Calculated properties

Compound  Space group  System  Method  Remark  Result
Al3 Cu2  P-3m1  vacant Al site, aluminum site, Wyckoff 1a  RPBE + defect scattering theory  not checked against measurements  residual resistivity in the dilute limit (averaged over directions) 9.84 μΩ cm per at.%
Ru  P6_3/mmc  substitutional Al atom  r2SCAN + defect scattering theory  -  residual resistivity in the dilute limit (averaged over directions) 7.06 μΩ cm per at.%; residual resistivity in the dilute limit (along a) 7.46 μΩ cm per at.%; residual resistivity in the dilute limit (along c) 6.25 μΩ cm per at.%